Calculations on cubic AlCo2Ge (Fm-3m) with BEEF-vdW yield a formation energy of -0.3 eV/atom.

With MACE-MPA-0 (machine-learned potential), we obtain for SrAg2Te2 (P-3m1) a volume of 30 Å³/atom.

Calculations on tetragonal As4GaIn5P2 (P4mm) (at 1.5 GPa) with HSE06 yield a density of states within about 0.4 eV of the Fermi level of 0.382 states/eV per atom.

With TASK, we obtain for monoclinic C6H4BCl3N2Se (C2/m) (at 3 GPa) (remark: doubtful) a hole mass (harmonic mean over directions) of 1.993 m_e.